PdAuPb4 (space group No. 97) by PET-OMAD-S (machine-learned potential) (remark: doubtful: the cell and its end members may not have kept one structure) -> energy of mixing from PdPb2 and AuPb2 in the I4/mcm structure 3.117 meV/atom